Calculated properties

Q: What does r²SCAN give for ScCr6Ge6 (Amm2)?
A: The elastic constant (C11) is 273 GPa, the elastic constant (C12) is 36.0 GPa, the elastic constant (C13) is 44.7 GPa, the elastic constant (C22) is 166 GPa, the elastic constant (C23) is 24.3 GPa and the elastic constant (C33) is 186 GPa.

Task: estimate the r2SCAN + SOC result for Bi4V2O11 (bismuth vanadium oxide) (C2, #5).
Answer: valence spin splitting 4 meV and conduction spin splitting 0.00 meV

Task: estimate the r2SCAN+U+rVV10 result for Rb2CuMnI6 (Cm).
Answer: mean Bader basin volume (Rb) 30.9 Å³, mean Bader basin volume (Cu) 15.6 Å³, mean Bader basin volume (Mn) 13.5 Å³ and mean Bader basin volume (I) 47.6 Å³

Task: estimate the HSE06 result for A-site-ordered perovskite GdCu3Fe4O12.
Answer: computed band gap 2.09 eV